Calculations on a MoNb10(001) slab in C2/m (6.2 Å film) with MACE-MPA-0 (machine-learned potential) yield a surface formation energy of 2.46 J/m^2.

Calculations on a Pt2Mg5Ba(010) slab in Immm (12.2 Å film) with SevenNet-l3i5 (machine-learned potential) yield a surface formation energy of 0.58 J/m^2.

Calculations on a Sn4Rh(110) slab in Ccce (8.3 Å film) with PBEsol yield a surface formation energy of 0.84 J/m^2.

With r2SCAN, we obtain for the (010) surface of ScAsTe in Pnma (9.7 Å film) a surface formation energy of 0.97 J/m^2.

With SOGGA, we obtain for a SnInSb(11-20) slab in P6_3mc (4.2 Å film) (remark: doubtful: it includes the strain energy of another functional's geometry) a surface formation energy of 0.48 J/m^2.

Calculations on an IrNbMg2(110) slab in F-43m (18.0 Å film) with PBEsol yield a surface formation energy of 1.77 J/m^2.

With HSE06, we obtain for a Ga2InP3(100) slab in C2/m (11.9 Å film) a surface formation energy of 0.80 J/m^2.

Calculations on an InPd4Y5(110) slab in P4/mmm (4.9 Å film) with MACE-MPA-0 (machine-learned potential) yield a surface formation energy of 0.82 J/m^2.

With PET-OMat-S (machine-learned potential), we obtain for the (001) surface of AgAuTe in C2/m (16.7 Å film) a surface formation energy of 0.20 J/m^2.

Calculations on a ZnMgSr(100) slab in P4/nmm (9.0 Å film) with r2SCAN yield a surface formation energy of 0.68 J/m^2.

Calculations on the (100) surface of Sc2RuZn4 in P4/nmm (13.4 Å film) with HISS (remark: doubtful: it includes the strain energy of another functional's geometry) yield a surface formation energy of 1.53 J/m^2.

Calculations on a VTiGe(001) slab in I4/mmm (20.8 Å film) with PBEsol yield a surface formation energy of 1.88 J/m^2.

With PET-OMat-S (machine-learned potential), we obtain for the (001) surface of Pb4CdS5 in I4/m (8.8 Å film) a surface formation energy of 0.20 J/m^2.

With MACE-MPA-0 (machine-learned potential), we obtain for a Ni3PtCr(010) slab in C2/m (5.4 Å film) a surface formation energy of 2.33 J/m^2.

With HISS, we obtain for a MnSrCs2Br6(10-10) slab in P-3m1 (6.7 Å film) (remark: doubtful: it includes the strain energy of another functional's geometry) a surface formation energy of 0.07 J/m^2.

With PBEsol, we obtain for a CsCl-type cesium hydride(110) slab in Pm-3m (13.1 Å film) a surface formation energy of 0.19 J/m^2.

With r2SCAN+SOC, we obtain for the (001) surface of PdBiSe in P213 (6.4 Å film) (remark: doubtful: it includes the strain energy of another functional's geometry) a surface formation energy of 0.45 J/m^2.

With r2SCAN, we obtain for a GaPtCoTi(100) slab in I-4m2 (5.8 Å film) a surface formation energy of 2.33 J/m^2.

With PET-OMat-S (machine-learned potential), we obtain for the (100) surface of EuFeO3 in Pnma (5.3 Å film) (remark: not the ground state) a surface formation energy of 0.84 J/m^2.

Calculations on a Sn3P4(11-20) slab in R-3m (10.2 Å film) with GAM (remark: doubtful: it includes the strain energy of another functional's geometry) yield a surface formation energy of 0.30 J/m^2.

Calculations on the (001) surface of RuN2 in Pnnm (6.7 Å film) with HSE06 yield a surface formation energy of 1.49 J/m^2.

Calculations on the (11-20) surface of BiInF6 in R-3 (11.7 Å film) with LDA (remark: doubtful: it includes the strain energy of another functional's geometry) yield a surface formation energy of 0.74 J/m^2.

Calculations on a CrCsTe2(11-20) slab in R-3m (4.1 Å film) with PBEsol+SOC (remark: doubtful: it includes the strain energy of another functional's geometry) yield a surface formation energy of 0.26 J/m^2.

With HSE06, we obtain for a SnTa4C2As(11-20) slab in P-6m2 (6.5 Å film) (remark: doubtful: it includes the strain energy of another functional's geometry) a surface formation energy of 2.31 J/m^2.